crystal  space group  case  method  remark  result
HfSiO4  I41/amd  interstitial Hf  r2SCAN with HSE06 band edges  -  charge-state transition level (+4/+3) referenced to the VBM 3.17 eV; charge-state transition level (+4/+3) under the CBM 4.08 eV; charge-state transition level (+3/+2) referenced to the VBM 4.28 eV; charge-state transition level (+3/+2) under the CBM 2.96 eV; charge-state transition level (+2/+1) referenced to the VBM 5.14 eV; charge-state transition level (+2/+1) under the CBM 2.10 eV
Bi2Fe2Ga2O9  Pbam  (001) surface, ending in half a plane of Bi2O2 over 2 O  r2SCAN+U  -  outward displacement of the outermost Bi atoms relative to the slab centre -0.22 Å; outward displacement of the outermost O atoms relative to the slab centre -0.03 Å
Ag2MgGeS4  I-4, no. 82  Mg monovacancy  HSE  further charges may be stable  charge-state transition level (+2/0) referenced to the VBM 0.39 eV; charge-state transition level (+2/0) under the CBM 2.04 eV; charge-state transition level (0/-2) referenced to the VBM 1.03 eV; charge-state transition level (0/-2) under the CBM 1.40 eV
CdZnTe2  P3m1  Fe on Zn's site, in the growth that favours it most  r2SCAN+rVV10 with HSE06 band edges  -  defect formation energy with EF halfway between the VBM and CBM 0.42 eV